Within rev-vdW-DF2//r2SCAN+rVV10, the removal of one surface atom as NH3(g) on AlN(101̄0) terminated by one NH₂ per top Al and one H per top N, loaded with 2.2 HF/nm² (0.93 nm² cell) (remark: not checked against measurements; an upper bound) is found to have a removal energy (at the easiest site found, with any ligands taken from the surface) of 0.45 eV. an additional CH₃ on Ir(211) already covered with 8.2 CH₃/nm² (1.09 nm² cell) was studied in optB88-vdW//rev-vdW-DF2 (remark: the same calculation in rev-vdW-DF2 missed its lab check on clean surfaces), where its adsorption energy (negative if bound) equals -1.40 eV and its change in adsorption energy from the clean surface (positive if weaker) equals 1.20 eV. Within HSE06, a Ti(Hf)-Hᵢ pair in zircon-type HfSiO₄ (charge 0, spin 1/2, about C1 symmetry, nucleus: O with 1 H at 0.98 Å, 1 Si at 1.69 Å, 1 Ti at 2.28 Å and 1 Hf at 2.44 Å, 2.28 Å from the atom with the most spin) is found to have a principal ¹⁷O hyperfine value (smallest in size) of 1.83 MHz, a principal ¹⁷O hyperfine value (middle in size) of 3.34 MHz, a principal ¹⁷O hyperfine value (largest in size) of 3.78 MHz and a core-polarization part of the isotropic ¹⁷O hyperfine coupling of -0.20 MHz. the step in which adsorbed CH₂C(O)CHCHCHCH and adsorbed O react to give adsorbed CH₂C(O)CHCHCHC and adsorbed OH on Pt(111) was studied in r2SCAN+rVV10//rev-vdW-DF2 (remark: the same calculation in rev-vdW-DF2 missed its lab check), where its activation barrier from the separately adsorbed reactants equals 1.49 eV. Within r²SCAN, H_i defect in amorphous In-Mg oxide, cation ratio In:Mg = 5:1 (charge +1, as a hydroxyl whose O is bonded to In at 2.23 Å, Mg at 2.35 Å, In at 2.36 Å, with the next O 2.21 Å from H) (remark: a learned potential made the glass; this method's wavenumbers just missed their lab check) is found to have a harmonic O-H stretch wavenumber of 3584 cm-1, a O-H bond length of 0.975 Å and a Bader charge of H of 0.57 e. A Ge(Al)-Ge(Al) pair in corundum (Al₂O₃) (in its lowest form at each charge) was studied in DD-r2SCAN (remark: not checked against measurements), where its lowest principal value of the elastic dipole (positive if it expands the crystal) (charge 0) equals 16.3 eV, its middle principal value of the elastic dipole (positive if it expands the crystal) (charge 0) equals 24.4 eV and its highest principal value of the elastic dipole (positive if it expands the crystal) (charge 0) equals 24.4 eV. A Zn atom (with a share of the trapped electrons; neighbours O at 1.98, 2.02 and 2.11 Å; nearest metal In at 2.62 Å; 1.27 Å from the defect) at an O vacancy (charge 0; the missing O was bonded to 2 In and 1 Zn; nearest metals Zn at 1.3 Å, In at 2.1 Å, In at 2.2 Å, Ga at 2.9 Å and Ga at 3.0 Å) in amorphous oxide with a metal composition of In:Ga:Zn = 2:1:3 was studied in HSE06 ΔSCF on r2SCAN geometries (remark: not checked against measurements; a learned potential made the glass), where its core-level Zn 2p binding-energy shift (relative to its element's mean in the defect-free film) equals 0.09 eV. Within r²SCAN, Na(Al) in AlTi₂C (space group P6₃/mmc) (remark: not checked against measurements; a structure wasn't relaxed in its final electronic state) is found to have a solution energy (against bulk Na and bulk Al) of 2.82 eV. Within r2SCAN+rVV10, a Pca2_1 ZrO₂ (111) slab in vacuum (6 cation layers) (polar axis c, with 1 × (OH⁻ added on the positive face and H⁺ added on the negative face), doped with 1 Al for Zr and 1 interstitial H per 46 Å² cell, dopants in the outermost cation layer at the polarization's positive face) (remark: not checked against measurements; sensitive to the arrangement of H) is found to have a change on doping in the vacuum-level step (polarization's positive face minus polarization's negative face) of 0.27 eV. Within r²SCAN, a Mg(Si)-P(Si) pair in α-quartz SiO₂ (net spin 1 μB at charge +2 and 0 μB at charge +1) (remark: it has rearranged away from the named sites; the spin is unsure; one charge would lose its carrier to a band; this method missed its lab check) is found to have a transition level above valence band (+2/+1) of -0.14 eV and a transition level below conduction band (+2/+1) of 6.75 eV. Within r2SCAN+rVV10//rev-vdW-DF2, adsorbed CHC(C)NH₂ on Co/Si-terminated CoSi₂(110) (remark: the same calculation in rev-vdW-DF2 missed its lab check) is found to have a formation energy (against CH4(g), NH3(g) and H2(g)) of 4.17 eV. Within transition-state theory on RPBE//r2SCAN+rVV10, the reaction Et* + H* → C2H6 (ligand's removal by adsorbed hydrogen; following C2H6 → Et* + H*) on Ta(110) clean surface (1.23 nm² cell) (remark: not checked against measurements) is found to have a log10 of the rate constant of crossing the barrier in s⁻¹ (100 °C) of -9.0, a log10 of the rate constant of crossing the barrier in s⁻¹ (200 °C) of -4.1, a log10 of the rate constant of crossing the barrier in s⁻¹ (300 °C) of -1.0 and a log10 of the rate constant of crossing the barrier in s⁻¹ (400 °C) of 1.2.